First-principles data

LuBiO3 (R-3) was studied in DFT-PBEsol, where its lowest zone-centre optic mode frequency (negative when imaginary) equals 96.40 1/cm, its mean electronic dielectric constant ε∞ equals 5.628, its direction-averaged n(0) equals 2.372 and its birefringence Δn (ne − no) equals -0.063.

Within DFT-r2SCAN, PtAu5 (Cmmm) is found to have a volume of 17.1 Å3/atom.

Within PET-OMAD-S (machine-learned potential), Cu2HgGeSe3Te (Cm) is found to have an elastic Debye temperature θD of 202.2 K.

MnZnS2 (P-4m2) (on the lattice of MnZnSe2) was studied in r2SCAN+rVV10, where its average nearest-neighbor distance ⟨dNN⟩ equals 2.418 angstrom and its mean bond length between the S site and its 4 nearest neighbours equals 2.418 angstrom.

Within AM05, Ag4Cd2Si2Se7S (Pm) is found to have a hole eff. mass (directional harmonic avg.) of 0.412 m₀.

Within HISS, FeIr2Rh (I-4m2) (at 4 GPa) is found to have a theoretical bandgap of 0.00 eV.

Within HISS, GeSnS2Se2 (Cm) (on the lattice of ZrSnS2Se2) is found to have a theoretical minimum direct band gap of 1.484 eV.

Si5C3 (R3m) (-1% uniaxial strain along [0001]) was studied in non-SCC DFTB (tight binding) (remark: doubtful: it relaxed to a cell whose proportions differ from the given one's by over 8%), where its strain energy Es equals 1.652 meV per atom and its tension-positive uniaxial stress equals -3.551 GPa.

RbBrCl2 (R-3m) was studied in vdW-DF-cx, where its elastic Debye temperature θD equals 161.9 K.

P2O2Se (I4/mmm) was studied in SevenNet-0 (machine-learned potential), where its E_form equals -0.07 eV/atom.

Within DD-RSH-CAM, γ-InSe (R3m) (+3% shear strain between [1-100] and [0001]) is found to have a theoretical minimum direct band gap of 1.471 eV. Measurements on unstrained InSe (rhombohedral, R3m) find a smallest direct gap of 1.35 eV.

RbTlSe (R3m) was studied in r2SCAN+D3(BJ)-ATM, where its lowest zone-centre optic mode frequency (negative when imaginary) equals 66.05 1/cm, its mean electronic dielectric constant ε∞ equals 5.415 and its direction-averaged n(0) equals 2.327.